Simulation summary

Within DD-PBE0, interstitial O in amorphous InGaZnO4 (at a site where it rests at charge 0 as a peroxide ion, with O bonded to Ga at 1.95 Å, Ga at 2.16 Å, and O bonded to Zn at 1.99 Å, Ga at 2.03 Å) (remark: a learned potential made the glass; not checked against measurements, and a related check on crystals missed; a single hole may be bound too weakly; one site in one model; includes a lasting rearrangement of the glass) is found to have a (0/−) charge transition level below the CBM of 0.19 eV, a (−/2−) charge transition level below the CBM of 1.66 eV, a (0/−) charge transition level above the VBM of 3.41 eV and a (−/2−) charge transition level above the VBM of 1.94 eV.